Calculated properties

## NbNCl in Pmmn
r2SCAN meta-GGA results
width of the transparency window above the lowest plasmon: 0.46 eV
bandwidth of hyperbolic dispersion: 2.22 eV
chroma: 34
lightness L*: 71
red–green coordinate a*: -8
b* component in CIE L*a*b* color space: 33

## double perovskite strontium ferromolybdate in I4/m
r2SCAN meta-GGA results
width of the transparency window above the lowest plasmon: 2.10 eV
bandwidth of hyperbolic dispersion: 0.00 eV
chroma: 6
lightness L*: 43
red–green coordinate a*: -3
b* component in CIE L*a*b* color space: -4

## MgSc3CrZr3N8 in Pmmm
r2SCAN meta-GGA results
width of the transparency window above the lowest plasmon: 0.02 eV
bandwidth of hyperbolic dispersion: 0.00 eV
chroma: 13
lightness L*: 44
red–green coordinate a*: 2
b* component in CIE L*a*b* color space: -13

## Sr2Te5Br2 in Cmcm
r2SCAN meta-GGA results
width of the transparency window above the lowest plasmon: 0.00 eV
bandwidth of hyperbolic dispersion: 3.28 eV
chroma: 5
lightness L*: 86
red–green coordinate a*: -2
b* component in CIE L*a*b* color space: 4

## Ti7O8N3 in C2/m
r2SCAN meta-GGA results
width of the transparency window above the lowest plasmon: 0.00 eV
bandwidth of hyperbolic dispersion: 0.32 eV
chroma: 12
lightness L*: 43
red–green coordinate a*: 7
b* component in CIE L*a*b* color space: -10

## Nd2CuO4-type La2PdO4
r2SCAN meta-GGA results
width of the transparency window above the lowest plasmon: 0.29 eV
bandwidth of hyperbolic dispersion: 0.58 eV
chroma: 6
lightness L*: 44
red–green coordinate a*: -1
b* component in CIE L*a*b* color space: -6

## In3S4 in Fd-3m
r2SCAN meta-GGA results
width of the transparency window above the lowest plasmon: 1.24 eV
bandwidth of hyperbolic dispersion: 0.00 eV
chroma: 13
lightness L*: 46
red–green coordinate a*: -6
b* component in CIE L*a*b* color space: -12

## K2GeH2 in P-1
r2SCAN meta-GGA results
width of the transparency window above the lowest plasmon: 1.78 eV
bandwidth of hyperbolic dispersion: 0.00 eV
chroma: 5
lightness L*: 46
red–green coordinate a*: -3
b* component in CIE L*a*b* color space: 4